First-principles data

Q: What does PBEsol ΔSCF on r2SCAN+rVV10 geometries give for an N atom (in C4H12N, which has no bond to the surface; bonded to 2 H and 2 C; donating 2 H bonds to O) of reacted HNEt2 (turned into C4H12N (with H from the slab, with no bond to the surface)) on (101) surface of α-cristobalite SiO<sub>2</sub> with a single-silanol density of 4.9 nm⁻² (adsorption density 0.61 nm⁻²) (remark: not checked against measurements; other products may be lower)?
A: The core-level N 1s binding-energy shift (relative to N bonded to H and 2 C in gaseous HNEt2) is 2.19 eV.